Simulation summary

Q: What does PBEsol on HSE06 geometries give for Si on Al's site next to a vacancy of N in wurtzite AlN [P63mc] (charge -3, spin 1/2, about Cs symmetry, nucleus: Al with 4 N at 1.81 to 1.93 Å, 3.24 Å from the atom with the most spin, mean of 2 alike)?
A: The quadrupole coupling eQVzz/h of ²⁷Al is -9.02 MHz and the net spin on the atom (in its Voronoi cell) is 0.000 electrons.

Task: estimate the PBEsol on HSE06 geometries result for the V_O-Hf_Al complex in theta-aluminum(III) oxide (charge 0, spin 1/2, on the Al site with 6 O at a mean 1.93 Å and the O site with 3 Al at a mean 1.79 Å, about Cs symmetry, nucleus: Al with 6 O at 1.86 to 2.02 Å, 3.21 Å from the atom with the most spin, mean of 2 alike).
Answer: quadrupole coupling eQVzz/h of ²⁷Al 3.26 MHz and net spin on the atom (in its Voronoi cell) 0.003 electrons